r2SCAN+rVV10 run on hexagonal CuBi (P6_3/mmc, no. 194) (remark: doubtful) finished: near-Fermi-level density of states (DOS, window half-width ≈ 0.4 eV) = 0.396 states/eV per atom
DFT-r2SCAN run on monoclinic ordered Hg0.4Zn0.6S (Cm, no. 8), N on the S site (site 2 of 5), 1/15 substitution finished: unit-cell parameter a = 6.696 Å, unit cell dimension b = 3.865 Å, c lattice constant = 16.50 Å, mean dopant-site bond length (CN = 4) = 1.965 Å, ΔV_atom/V_atom = -3.736 %